At the DFT (r2SCAN) level, Rb2CdF2I2 (I4/mmm) (-0.5% biaxial strain in the (001) plane) shows a lowest optical phonon frequency at Γ (imaginary shown as negative) of 39.58 cm^-1, an orientationally averaged electronic relative permittivity εr,∞ of 3.119, an orientationally averaged refractive index in the long-wavelength limit of 1.766 and a birefringence Δn (ne − no) of 0.140. According to hybrid DFT (HSE06), BaScIn2 (P4/mmm) has a cell volume per atom of 29 Å³ per atom.